Computed values

compound	space group	functional	remark	total-energy difference E − E_P321 [meV atom⁻¹]
MoAl₅	R3̄c	OFR2	doubtful: it includes the strain energy of another functional's geometry	2.52